Calculated properties

formula & space group & case & functional & remark & incompressibility [GPa] \\
\hline
Ta2Sn2S7Se & P3m1 & - & rVV10 & - & 41 \\
VPdGa & P63/mmc & - & r²SCAN & not the ground state; doubtful & 179 \\
Ba₂Pd₆GeAs & R3̄m & - & HSE06 & - & 87 \\
Be₄FeGe & F4̄3m & with the lattice vectors of Be₄FeSi & r²SCAN & - & 210 \\
Mn₂IrCo₂PtAl₂ & P4̄m2 & - & PBEsol & - & 217 \\
Co₄Cu₃ & I4/mmm & - & EAM (force field) & - & 143 \\
FePdNi & P6̄m2 & - & PBEsol & - & 202 \\
SrMg2Au2Al2 & R-3m & - & HISS & - & 59 \\
Cr₃Cu & Cmmm & - & SevenNet-0 (machine-learned potential) & - & 182 \\
Sc₄IrCoFe₂ & R3̄m & - & MACE-MPA-0 (machine-learned potential) & - & 126 \\
Cs₂PtSb₂ & Cmcm & - & PBEsol & - & 16 \\
SrCF & C2/m & - & r²SCAN & - & 58 \\
LaFe₂Ge & P6₃/mmc & - & HSE06 & doubtful: the cell isn't fully relaxed & 70 \\
RhAl₅ & P4/mmm & - & r²SCAN & - & 114 \\
Ti4Cu3 & I4/mmm & - & EAM (force field) & - & 108 \\
ScIr₂Al & Fm3̄m & with the lattice vectors of ScIr₂Cd & optB86b-vdW & - & 125 \\
Re₅Fe & Cmmm & with the lattice vectors of Mn₅Fe & PBEsol & - & 1051 \\
CaSnBr₄ & C2/m & - & r2SCAN+rVV10 & - & 16 \\
CoNi₂Sn₃ & P3̄m1 & - & HSE06 & doubtful: it relaxed to a cell whose proportions differ from the given one's by over 8% & 113 \\
BaAgGa2 & Cmcm & - & r²SCAN & - & 45 \\
BaMoSe₃ & P6₃/mmc & - & PET-OMat-S (machine-learned potential) & - & 44 \\
Co₄Ru₅ & I4/mmm & - & SevenNet-0 (machine-learned potential) & - & 225 \\
TaW₂N₃ & R32 & with the lattice vectors of TaV₂N₃ & r²SCAN & - & 597 \\
CdHgZn2Te4 & Pm & - & r²SCAN & - & 44 \\
Cs₂InCrCl₆ & Fm3̄m & - & PBEsol & not the ground state & 23 \\
NiAuAg₄ & P4/mmm & - & PET-OMat-S (machine-learned potential) & - & 79 \\
NbAgCu₄ & F4̄3m & - & PET-OMat-S (machine-learned potential) & - & 146 \\
SrAt₂ & P3̄m1 & - & HSE06+D3 & - & 9 \\
CdPbP2 & P-4m2 & - & SevenNet-l3i5 (machine-learned potential) & - & 49 \\
BaZnBiH & P3m1 & - & r²SCAN & - & 41 \\
TiMnFePt & Pmmm & - & MACE-MPA-0 (machine-learned potential) & doubtful: it relaxed to a cell whose proportions differ from the given one's by over 8% & 170 \\
Sc₃Ni₂Ag & P4/mmm & with the lattice vectors of Sc₃Pd₂Ag & r²SCAN & - & 70 \\